Q: What does rev-vdW-DF2 give for the band of the Si-N stretch of NH bonded to Hf and Si (mixed with the motion of the slab's own bonds; one mode per cell) at the reacting site after the step N-H* + Hf(MeCp)2Me(OMe) → N-Hf(MeCp)2(OMe)* + CH4 on β-Si3N4(0001) functionalized with NH2 at 6.0/nm² and NH at 6.0/nm² (1.5 nm² cell) (remark: the product may have lower forms)?
A: The average length of the stretching bonds is 1.735 Å.

Task: estimate the r²SCAN-D4//ωB97X-D3(BJ) result for Cl atom elimination from AlFCl2 upon gas-phase electron capture to leave the AlFCl⁻ anion (remark: not checked against measurements).
Answer: thermodynamic threshold (T = 0 K) 2.93 eV